DFT results

| Crystal | Symmetry | Method | Average distance from the Bi site to its 3 nearest neighbors [Å] |
|---|---|---|---|
| Fr2Ga2Bi2O | C2/m | HSE06 | 2.843 |